Calculated properties

Calculations on hexagonal Ba<sub>2</sub>Au<sub>3</sub>In<sub>6</sub> (space group P-62m) with r2SCAN yield a calculated bandgap of 0.00 eV.

With r2SCAN+rVV10, we obtain for orthorhombic Ag<sub>2</sub>BiInS<sub>4</sub> (space group Pmn2<sub>1</sub>) a bulk modulus K of 41 GPa.

With r2SCAN, we obtain for rhombohedral Ca<sub>2</sub>Pd<sub>3</sub>Sn (space group R-3m) a L* of 84, an a* (CIELAB colour) of -2, a CIELAB b* of 13 and a CIELAB chroma C* of 13.

With r2SCAN, we obtain for orthorhombic Sr<sub>3</sub>Mg<sub>4</sub>Ga<sub>4</sub> (space group Immm) an interband part of Im ε(ω) at a photon energy of 0.5 eV of 44, an interband part of Im ε(ω) at a photon energy of 0.75 eV of 28, an interband part of Im ε(ω) at a photon energy of 1 eV of 19, an interband part of Im ε(ω) at a photon energy of 1.25 eV of 14, an interband part of Im ε(ω) at a photon energy of 1.5 eV of 16 and an interband part of Im ε(ω) at a photon energy of 2 eV of 28.